Computed values

formula, symmetry, case, functional, remark, result
Zn2Cd3S3Te2, "Cm, #8", -, Stillinger-Weber (force field), without LO-TO splitting, highest phonon wavenumber at q = 0 (without LO–TO splitting) 420 cm⁻¹
NbHf3CN2, "I4mm, #107", "silicon on the carbon site, 1-in-5 replacement", SevenNet-0 (machine-learned potential), -, energy of substitution 3.05 eV
MoIrAl, -, "(001) film, about 11 Å thick ({10-10} on the underlying hexagonal axes), with Ge for the outermost Al", DFT-HSE06, -, E_vac − E_F 5.18 eV
Ta2S3, -, "thin (110)-oriented layer, roughly 11 Å in thickness, outermost Ta sites occupied by Mo", v2-sregTM, -, net spin moment 0.04 μ_B/atom
Au3In2Sb, C2/m, -, DFT-r2SCAN, doubtful, electronic DOS in a window of about ±0.4 eV centered on the Fermi energy 0.367 states/eV per atom
In3TiSc12, "P4/mmm, #123", "neutral oxygen interstitial, 32 atoms/cell", DFT-PBEsol, -, electronic DOS in a window of about ±0.4 eV centered on the Fermi energy 1.317 states/eV per atom
delafossite YCuO2, R-3m, "Co substituting for Cu, 1 in 7", DFT-r2SCAN, -, energy of substitution 0.29 eV
Cr4GeSe8, "F-43m, #216", "neutral germanium antisite on the selenium site (3-fold site), 26 atoms/cell", DFT-PBEsol, -, electronic DOS in a window of about ±0.4 eV centered on the Fermi energy 0.381 states/eV per atom; spin polarization near the Fermi level 39.65 %; cell spin magnetic moment 20.09 μ_B; largest on-site spin moment 2.742 μ_B
TiSiO4 (titanium orthosilicate), "P-421m, #113", "neutral titanium antisite on the silicon site, 48-atom cell, μ_i = μ_i(pure element)", SCAN+rVV10, doubtful: it includes the strain energy of another functional's geometry, E_f -1.38 eV
CrCoAs2, "Pmn21, #31", "(100) face, film thickness 3.5 Å", rMS-RPBEl, -, electronic DOS in a window of about ±0.4 eV centered on the Fermi energy 0.583 states/eV per atom; spin polarization near the Fermi level -16.76 %; largest on-site spin moment 2.919 μ_B
AlB3N4, R3m, "(11-20) surface, 6.7 Å film", r2SCAN+D4, -, electron affinity χ 3.02 eV
AlPd7, "Fm-3m, #225", "neutral vacant palladium site (next to 2 Al and 10 Pd), 32 atoms/cell", mBEEF, -, electronic DOS in a window of about ±0.4 eV centered on the Fermi energy 1.054 states/eV per atom